Calculated properties

When gallium arsenide/magnesium sulfide grown on In$_{0.3125}$Ga$_{0.6875}$As(110) is calculated with HSE06 + spin-orbit coupling (remark: this method failed a lab check: barrier for electrons), the CBO (MgS − GaAs) is 0.800 eV. We ran HSE06 + spin-orbit coupling on In$_{0.625}$Al$_{0.0625}$Ga$_{0.3125}$As$_{0.8125}$P$_{0.1875}$/indium phosphide grown on InP(110) and found that its CBO (InP − In$_{0.625}$Al$_{0.0625}$Ga$_{0.3125}$As$_{0.8125}$P$_{0.1875}$) is 0.232 eV, its VBO (In$_{0.625}$Al$_{0.0625}$Ga$_{0.3125}$As$_{0.8125}$P$_{0.1875}$ − InP) is 0.346 eV, its calculated E$_{g}$(In$_{0.625}$Al$_{0.0625}$Ga$_{0.3125}$As$_{0.8125}$P$_{0.1875}$) is 0.807 eV and its calculated E$_{g}$(InP) is 1.38 eV. We ran a dielectric-dependent hybrid + spin-orbit coupling on YGaO$_{3}$/Ca$_{x}$Pb$_{1-x}$TiO$_{3}$ (x = 0.5) grown on LaGaO$_{3}$(001) (remark: this method failed a lab check: barrier for electrons) and found that its CBO (Ca$_{0.5}$Pb$_{0.5}$TiO$_{3}$ − YGaO$_{3}$) is -2.11 eV. We ran HSE06 + spin-orbit coupling on In0.5625Ga0.4375Sb/InSb on In0.5625Ga0.4375Sb(001) and found that its CBO (InSb − In$_{0.5625}$Ga$_{0.4375}$Sb) is 0.0533 eV, its VBO (In$_{0.5625}$Ga$_{0.4375}$Sb − InSb) is -0.113 eV, its calculated E$_{g}$(In$_{0.5625}$Ga$_{0.4375}$Sb) is 0.174 eV and its calculated E$_{g}$(InSb) is 0.115 eV. When In$_{0.3125}$Al$_{0.375}$Ga$_{0.3125}$As/In$_{0.8125}$Ga$_{0.1875}$As$_{0.1875}$P$_{0.8125}$ grown on InP(001) is calculated with HSE06 + spin-orbit coupling, the CBO (In$_{0.8125}$Ga$_{0.1875}$As$_{0.1875}$P$_{0.8125}$ − In$_{0.3125}$Al$_{0.375}$Ga$_{0.3125}$As) is -0.160 eV, the VBO (In$_{0.3125}$Al$_{0.375}$Ga$_{0.3125}$As − In$_{0.8125}$Ga$_{0.1875}$As$_{0.1875}$P$_{0.8125}$) is 0.170 eV, the calculated E$_{g}$(In$_{0.3125}$Al$_{0.375}$Ga$_{0.3125}$As) is 1.18 eV and the calculated E$_{g}$(In$_{0.8125}$Ga$_{0.1875}$As$_{0.1875}$P$_{0.8125}$) is 1.19 eV. We ran HSE06 + spin-orbit coupling on indium arsenide/InAs$_{1-x}$P$_{x}$ (x = 0.625) grown on InAs$_{0.5}$P$_{0.5}$(001) and found that its CBO (InAs$_{0.375}$P$_{0.625}$ − InAs) is 0.293 eV, its VBO (InAs − InAs$_{0.375}$P$_{0.625}$) is 0.295 eV, its calculated E$_{g}$(InAs) is 0.315 eV and its calculated E$_{g}$(InAs$_{0.375}$P$_{0.625}$) is 0.903 eV. When BaSn0.75Ti0.25O3/KNbO3 on SrHfO3(001) is calculated with a dielectric-dependent hybrid + spin-orbit coupling (remark: this method failed a lab check: barrier for electrons), the CBO (KNbO$_{3}$ − BaSn$_{0.75}$Ti$_{0.25}$O$_{3}$) is -1.01 eV. We ran a dielectric-dependent hybrid + spin-orbit coupling on β-AlGaO$_{3}$/β-(Al$_{x}$Ga$_{1-x}$)$_{2}$O$_{3}$ (x = 0.125) grown on β-Ga$_{2}$O$_{3}$($\bar{2}$01) and found that its CBO (β-Al$_{0.25}$Ga$_{1.75}$O$_{3}$ − β-AlGaO$_{3}$) is -0.660 eV, its calculated E$_{g}$(β-AlGaO$_{3}$) is 6.05 eV and its calculated E$_{g}$(β-Al$_{0.25}$Ga$_{1.75}$O$_{3}$) is 5.25 eV.